Calculated properties

Formula & Space group & Case & Method & Remark & Result & expt. \\
\hline
rutile-type iridium(IV) oxide & - & +2% uniaxial strain along [100] & r2SCAN meta-GGA & - & ρ(300 K) 8.7 μΩ cm & unstrained IrO2 (rutile, P42/mnm): resistivity 35 μΩ cm (bulk) \\
copper mercury thallium telluride (CuHg2TlTe4) & Cm & - & r²SCAN+SOC & - & E_f -0.18 eV atom⁻¹ & - \\
Ta2WO8 & Cm & +2.25% biaxial strain in the (001) plane, other dimensions held & r2SCAN meta-GGA & - & lowest optical-branch frequency at the BZ center (negative for an imaginary mode) -300.5 cm^-1 & - \\
manganese iron boride (MnFeB2) & Amm2 & +4.5% biaxial strain in the (001) plane, other dimensions held & HSE06 hybrid DFT & - & DOS within ~0.2 eV of E_F 0.274 states/eV per atom; spin polarization near the Fermi level -9.93 %; highest spin magnetic moment among all atomic sites 3.317 μ_B; strain energy 45.97 meV per atom; direction-averaged in-plane stress σ_ip (positive for tension) 16.71 GPa & - \\
RhCu5 intermetallic & R32 & - & r²SCAN+SOC & - & DOS within ~0.2 eV of E_F 0.434 states/eV per atom & - \\
Mg2ScPd3 intermetallic & P4/mmm & -1.5% uniaxial strain along [110] & AM05 & doubtful & strain energy 1.574 meV per atom & - \\
rubidium bismuth selenide (Rb3BiSe4) & I-43m & - & vdW-DF2 & - & E_f -0.96 eV atom⁻¹ & - \\
MoMgZn2 intermetallic & P4/mmm & - & DFT (PBEsol) & - & DOS within ~0.2 eV of E_F 0.481 states/eV per atom; Fermi-surface average of v_F 5.686 10⁵ m/s; modulus of rigidity (Hill average) 30.10 GPa; VRH Young's modulus 82.64 GPa; elastic constant C11 221.2 GPa; elastic constant C12 46.78 GPa & - \\
Ta4WMoPt2 intermetallic & Amm2 & - & r2SCAN meta-GGA & - & DOS within ~0.2 eV of E_F 0.661 states/eV per atom & - \\
A15 V3Pt & - & - & MEAM (force field) & without LO-TO splitting & highest Γ-point phonon frequency 269 cm^-1 & - \\
scandium titanium boride (Sc2TiB6) & P6/mmm & - & DFT (PBEsol) & - & lowest optical-branch frequency at the BZ center (negative for an imaginary mode) 301.6 cm^-1; 300 K lattice-scattering resistivity in the basal plane 8.418 μΩ cm; phonon contribution to the c-axis resistivity at 300 K 12.58 μΩ cm; EPC constant λ 0.287; mean free path of electrons at 300 K 13.54 nm & - \\
Cd3Mg2STe4 & R3m & - & DFT (PBEsol) & - & bulk modulus B 41 GPa & - \\
Mg2Si (dimagnesium silicide) & P4/nmm & - & vdW-DF3-opt2 & - & DOS within ~0.2 eV of E_F 0.291 states/eV per atom & - \\
strontium copper silver fluoride (Sr2CuAgF8) & Fmmm & - & HSEsol & - & highest spin magnetic moment among all atomic sites 0.818 μ_B; ΔH_mix relative to SrAgF4 (I4/mcm) and SrCuF4 (I4/mcm) -53.63 meV per atom & - \\
wakefieldite (yttrium vanadate) & - & +1% uniaxial strain along [001] & r2SCAN meta-GGA & - & strain energy 1.022 meV per atom; uniaxial stress (tension positive) 2.567 GPa & - \\
AlAsO4 & P21 & on the lattice of AlPO4 & r2SCAN meta-GGA & - & calculated energy gap 5.08 eV & - \\
ScRh3B2 & P6/mmm & +1.5% shear strain between [0001] and [1-100] & HSE06 hybrid DFT & - & DOS within ~0.2 eV of E_F 0.283 states/eV per atom; strain energy 1.108 meV per atom; shear stress component 1.911 GPa & - \\
CdCu2Zn2Se5 & R3m & - & DFT (PBEsol) & - & DOS within ~0.2 eV of E_F 0.480 states/eV per atom & - \\
GaAlBi2 intermetallic & I-42d & - & r²SCAN+rVV10 & - & volume per atom 31.7 Å³/atom & - \\
cadmium antimonide (CdSb2) & P-3m1 & - & PBEsol+D3 & - & DOS within ~0.2 eV of E_F 0.409 states/eV per atom; Fermi-surface average of v_F 8.884 10⁵ m/s & - \\
Cd2Zn3SSe4 & R3m & -3% biaxial strain in the (11-20) plane & r2SCAN meta-GGA & - & strain energy 14.36 meV per atom; direction-averaged in-plane stress σ_ip (positive for tension) -3.121 GPa & - \\
ZnSnBi2 intermetallic & R3m & - & HSE06 hybrid DFT & - & DOS within ~0.2 eV of E_F 0.095 states/eV per atom & - \\
Au2CuAl3 intermetallic & P-3m1 & - & DFT (PBEsol) & - & mass density 9.800 g/cm^3; mean nearest-neighbour (NN) spacing 2.634 Å; length of lattice vector a 4.346 Å; length of lattice vector c 5.577 Å; average Au-site bond length (8 nearest neighbors) 2.704 Å & - \\
In2PAs & C2/m & - & r2SCAN meta-GGA & - & calculated energy gap 0.53 eV & - \\
Y4N2O3 & C2/m & - & r2SCAN meta-GGA & - & avg. 1NN shell distance (Y site) 2.309 Å & - \\
mercury hafnium oxide (HgHfO3) & R-3c & - & DFT (PBEsol) & - & bulk modulus B 186 GPa & - \\
CaLaAuIn intermetallic & F-43m & - & SOGGA & - & elastic constant C44 30.91 GPa; Voigt-Reuss-Hill Poisson ratio ν_VRH 0.343; polycrystalline longitudinal sound velocity 3.306 km s⁻¹; aggregate shear-wave velocity V_S 1.615 km s⁻¹; Debye temperature (elastic) 181.9 K & - \\
InFeF6 & P-1 & -1.5% uniaxial strain along [11-20] & HSE06 hybrid DFT & doubtful: two programs disagree under PBEsol & length of lattice vector a 5.388 Å; b-axis lattice constant 5.425 Å & - \\
potassium dysprosium telluride (KDyTe2) & R-3m & - & HSE06 hybrid DFT & doubtful: the run may have ended in a false, metastable or unconverged electronic or spin state & DOS within ~0.2 eV of E_F 0.769 states/eV per atom; spin polarization near the Fermi level -91.42 % & - \\
LaZrPd2 intermetallic & P4/mmm & - & r2SCAN meta-GGA & - & ρλ figure of merit for c-axis transport 15.15 10⁻¹⁶ Ω m² & - \\
GeBi2Se4 & R-3m & - & DFT-LDA & - & lowest optical-branch frequency at the BZ center (negative for an imaginary mode) 36.25 cm^-1 & - \\
calcium bismuth antimonide (Ca2BiSb2) & Immm & - & DFT (PBEsol) & - & E_f -0.73 eV atom⁻¹ & - \\